First-principles data

Q: What does HSE06 give for substitutional N paired with substitutional Si in diamond (C) (charge 0, spin 1/2, about Cs symmetry, nucleus: C with 4 C at 1.53 to 1.55 Å, 2.35 Å from the atom with the most spin)?
A: The carbon-13 contact hyperfine coupling is 26.5 MHz, the anisotropic ¹³C HFC A_aniso (A∥ = A_iso + 2A_aniso) is 2.32 MHz, the integrated spin magnetization in the atom's Voronoi volume is 0.022 electrons, the spin-up minus spin-down s occupation in the atom's PAW sphere is 0.004 electrons and the p-orbital spin population in the atom's PAW sphere is 0.010 electrons.

Q: What does PBEsol on HSE06 geometries give for Mg on Si's site next to interstitial F in 4H-SiC [P63mc] (4H polytype, charge +1, spin 1, on the quasi-cubic site of Si, about Cs symmetry, nucleus: C with 4 Si at 1.88 to 1.90 Å, 2.82 Å from the atom with the most spin, mean of 2 alike)?
A: The carbon-13 contact hyperfine coupling is 4.77 MHz, the anisotropic ¹³C HFC A_aniso (A∥ = A_iso + 2A_aniso) is 3.51 MHz and the integrated spin magnetization in the atom's Voronoi volume is 0.064 electrons.

Task: estimate the DD-PBE0 on HSE06 geometries result for a substitutional C impurity at the O site paired with a substitutional C impurity at the O site in α-Al2O3 (charge -1, spin 1/2, about C1 symmetry, nucleus: C with 1 C at 1.59 Å and 4 Al at 1.92 to 2.13 Å, part of the defect, 1.59 Å from the atom with the most spin).
Answer: carbon-13 contact hyperfine coupling 3.43 MHz, anisotropic ¹³C HFC A_aniso (A∥ = A_iso + 2A_aniso) 18.8 MHz and integrated spin magnetization in the atom's Voronoi volume 0.171 electrons

Q: What does HSE06 give for a substitutional C impurity at the O site paired with a substitutional Li impurity at the Ga site in β-Ga2O3 (charge +1, spin 1/2, on the Ga site with 6 O at a mean 2.00 Å and the O site with 4 Ga at a mean 2.01 Å, about Cs symmetry, nucleus: C with 2 O at 1.39 Å, 1 Ga at 2.01 Å and 1 Li at 2.11 Å, part of the defect and with the most spin) (remark: this charge is never the stable one)?
A: The carbon-13 contact hyperfine coupling is 153 MHz, the anisotropic ¹³C HFC A_aniso (A∥ = A_iso + 2A_aniso) is 69.0 MHz, the integrated spin magnetization in the atom's Voronoi volume is 0.601 electrons, the spin-up minus spin-down s occupation in the atom's PAW sphere is 0.033 electrons and the p-orbital spin population in the atom's PAW sphere is 0.349 electrons.

Task: estimate the r2SCAN on HSE06 geometries result for a substitutional C impurity at the O site paired with a substitutional W impurity at the Hf site in monoclinic HfO2 (charge -2, spin 1, on the O site with 4 Hf at a mean 2.20 Å, about C1 symmetry, nucleus: C with 1 W at 2.04 Å and 3 Hf at 2.10 to 2.17 Å, part of the defect, 2.04 Å from the atom with the most spin) (remark: in a test radical the isotropic part was over 25% off the all-electron value).
Answer: carbon-13 contact hyperfine coupling -7.24 MHz and anisotropic ¹³C HFC A_aniso (A∥ = A_iso + 2A_aniso) -1.77 MHz

Task: estimate the DD-PBE0 on HSE06 geometries result for a substitutional C impurity at the N site paired with a substitutional C impurity at the N site in w-AlN (charge +3, spin 1/2, about Cs symmetry, nucleus: C with 1 C at 1.34 Å and 2 Al at 2.05 to 2.24 Å, part of the defect and with the most spin).
Answer: carbon-13 contact hyperfine coupling 23.3 MHz, anisotropic ¹³C HFC A_aniso (A∥ = A_iso + 2A_aniso) 30.9 MHz and integrated spin magnetization in the atom's Voronoi volume 0.334 electrons